{"formula": "Y3Ru2Ni", "sg": "P4/mmm", "xc": "GGA-PBEsol", "lowest optical phonon at the zone centre (negative if imaginary) [cm⁻¹]": 66.26, "resistivity from phonons at 300 K (in the basal plane) [μΩ cm]": 8.822, "resistivity from phonons at 300 K (along c) [μΩ cm]": 5.198, "electron-phonon coupling constant λ": 0.127, "electrons' mean free path at 300 K [nm]": 23.71}
{"formula": "CaCdF4", "sg": "Pmmn", "case": "2 + 2 superlattice", "xc": "PET-MAD-S 1.6 (machine-learned potential)", "shear modulus (Hill average) [GPa]": 32.97, "Young's modulus (Hill average) [GPa]": 88.88, "Poisson's ratio (Hill average)": 0.348, "longitudinal speed of sound in a polycrystal [km/s]": 5.434, "transverse speed of sound in a polycrystal [km/s]": 2.626, "elastic Debye temperature [K]": 371.6}
{"formula": "PbSb₄SnZn₂", "sg": "I4̄", "xc": "optPBE-vdW", "volume [Å³ per atom]": 34.0}
{"formula": "Sc3In2Al", "sg": "P4/mmm", "xc": "rMS-RPBEl", "volume [Å³ per atom]": 21.7}
{"formula": "MgZr₃", "sg": "I4/mmm", "case": "-0.75% biaxial strain in the (001) plane", "xc": "DFT-LDA", "remark": "doubtful: the average over energy may be far from the value at the Fermi level itself, and can even change the other way", "density of states within about 0.2 eV of the Fermi level [states/eV per atom]": 0.825}
{"formula": "AlH₆NaSr", "sg": "F4̄3m", "case": "+3% shear strain between [001] and [110]", "xc": "HSE", "calculated smallest direct gap [eV]": 3.619, "energy relative to the unstrained cell [meV/atom]": 0.817, "shear stress [GPa]": 0.763}
{"formula": "Ag₂O₄U", "sg": "I4/mmm", "xc": "r2SCAN+D3(BJ)", "static permittivity": 26.7}
{"formula": "CuLaMgP₂", "sg": "P3m1", "xc": "r²SCAN", "elastic Debye temperature [K]": 382.4}
{"formula": "MoO₄S₄W₃", "sg": "Pm", "case": "-3% uniaxial strain along [100], other dimensions held", "xc": "optB88-vdW", "calculated band gap [eV]": 0.92}
{"formula": "Br₆CdNa₂Sn", "sg": "R3", "xc": "PBEsol+D3(BJ)", "remark": "doubtful: it includes the strain energy of another functional's geometry", "energy of formation [eV per atom]": -1.33}
{"formula": "CGe₂SiSn₄", "sg": "Amm2", "case": "+1.6% uniaxial strain along [100]", "xc": "HISS", "volume [Å³ per atom]": 24.6}
{"formula": "C₂HfNZr₂", "sg": "P3̄m1", "case": "on the lattice of Zr2NbC2N", "xc": "GGA-PBEsol", "resistivity from phonons at 300 K (in the basal plane) [μΩ cm]": 8.760, "resistivity from phonons at 300 K (along c) [μΩ cm]": 12.13, "electron-phonon coupling constant λ": 0.287, "electrons' mean free path at 300 K [nm]": 16.04}
{"formula": "AlGaRu", "sg": "Cmcm", "case": "on the lattice of MgRuGa", "xc": "GGA-PBEsol", "Drude plasma energy (mean over directions) [eV]": 1.857, "resistivity times mean free path, ρλ (mean over directions) [10⁻¹⁶ Ω m²]": 58.26}
{"formula": "Cu₂Se₂SiTe", "sg": "Imm2", "xc": "r²SCAN", "energy of formation [eV per atom]": -0.28}
{"formula": "Ta5W", "sg": "P4/mmm", "xc": "r²SCAN", "density of states within about 0.2 eV of the Fermi level [states/eV per atom]": 1.105, "Drude plasma energy (mean over directions) [eV]": 7.359, "Drude plasma energy (in the basal plane) [eV]": 8.011, "Drude plasma energy (along c) [eV]": 5.842, "resistivity times mean free path, ρλ (mean over directions) [10⁻¹⁶ Ω m²]": 5.676, "resistivity times mean free path, ρλ (in the basal plane) [10⁻¹⁶ Ω m²]": 4.726}
{"formula": "CsRbHfCl4Br2", "sg": "I-4m2", "xc": "r²SCAN", "volume [Å³ per atom]": 32.5}